DFT results

DFT (PBEsol) run on BaAl2AgGe (I4mm) finished: resistivity ρ at 300 K = 23.1 μΩ-cm